First-principles data

At the PET-OMAD-S (machine-learned potential) level, orthorhombic LaVO4 [Pban, no. 50] shows a G_VRH of 33.58 GPa, a VRH-averaged elastic modulus E of 91.93 GPa, a ν_VRH of 0.369, an aggregate compressional wave velocity VP of 5.574 km s⁻¹, an aggregate shear-wave velocity VS of 2.542 km s⁻¹ and a Debye temperature ΘD from the average sound velocity of 358.1 K.
At the SevenNet-l3i5 (machine-learned potential) level, triclinic Mg6S3OSe2 [P1, no. 1] shows a G_VRH of 20.05 GPa, a VRH-averaged elastic modulus E of 53.58 GPa, a highest zone-center phonon frequency of the computed cell of 392.7 cm-1, a formation energy referenced to the Cc phases of Mg3S2Se and Mg3O2Se of 27.63 meV atom⁻¹, a ν_VRH of 0.336 and an aggregate compressional wave velocity VP of 5.553 km s⁻¹.